Simulation summary

* polar orthorhombic (Pca21) Hf0.5Zr0.5O2 with Y on 6.25% of the cation sites and W on 3.12% of the cation sites, stress-free, one quasi-random Zr15Hf14Y2WO64 cell, uniform polarization reversal through the tetragonal structure: DFT (r2SCAN) (remark: the same calculation in r2SCAN+rVV10 missed its lab check; real films switch at far lower fields) forward intrinsic coercive field (maximum-slope estimate from the switching path) 11.6 MV/cm, intrinsic coercive field from the maximum slope of the switching path, backward 10.0 MV/cm